formula  space group  system  method  remark  result
CaCu4P2  P42/mnm  (001) surface, 5.6 Å film  r2SCAN  -  work function 4.19 eV
orthorhombic Fe3Ni4  Immm  -  LDA  -  density of states within about 0.2 eV of the Fermi level 0.865 states/eV per atom; spin polarisation near the Fermi level -60.65 %; largest spin moment on one atom 2.562 μB
SrSnO3  P21/m  neutral H interstitial, 30-atom cell, from the pure elements  PBEsol  -  formation energy 0.39 eV
tetragonal Ca2RhPd3Ge4  P-4m2  neutral interstitial Rh, 40-atom cell, from the pure elements  OFR2  doubtful: it includes the strain energy of another functional's geometry  formation energy 1.14 eV
cubic CaYIr4  F-43m  neutral B at an interstitial site, 24-atom cell, from the pure elements  OFR2  doubtful: it includes the strain energy of another functional's geometry  formation energy 1.36 eV
cubic Ti4CoIr3As4  P-43m  -  r2SCAN  -  volume 16.5 Å³/atom
trigonal TiTaC2(10-10) surface  P-3m1  8.9 Å film  r2SCAN  -  surface energy 3.83 J/m2
SrMgZn2F8  Cmmm  (010) surface, 10.6 Å film  HSE06  -  calculated band gap 6.60 eV
CrTe2I  C2/m  neutral Cr vacancy, 24-atom cell  r2SCANh  doubtful  calculated widest gap near the Fermi level 0.267 eV; calculated gap between filled and empty levels 0.267 eV; net spin moment of the cell 12 μB; largest spin moment on one atom 3.388 μB
tetragonal B2NP  P-4m2  neutral P antisite on the N site, 64-atom cell  sX-LDA  -  calculated widest gap near the Fermi level 1.559 eV; calculated gap between filled and empty levels 1.559 eV
TaIr2Ga  P4/mmm  neutral H interstitial, 32-atom cell  HSE06  -  density of states within about 0.4 eV of the Fermi level 0.287 states/eV per atom
monoclinic TiSe2S  P2_1/m  -  r2SCAN  doubtful: it includes the strain energy of another functional's geometry  formation energy -1.00 eV/atom